Calculated properties

At the DFT (r2SCAN) level, tetragonal Al1 Ni12 Sb3 (#123) (at the lattice parameters of Ni₁₂AlAs₃) shows a ⟨dNN⟩ of 2.475 Å and a mean distance d_avg of the 12 nearest atoms from the Sb site of 2.523 Å.
According to hybrid DFT (HSE06), tetragonal Ca1 Mg1 Rb2 Sb2 (#115) has an average volume per atom of 38 A^3/atom.